With PW6B95-D3(BJ)//ωB97X-D3(BJ), we obtain for the prereactive complex in the gas-phase abstraction reaction of Br atoms with Ga(C2H5)3 forming Ga(CH3CH)(C2H5)2 and HBr (spin-1/2 state) (remark: not checked against measurements) a H − H(separated reactants) at 298 K of -158.6 kJ/mol.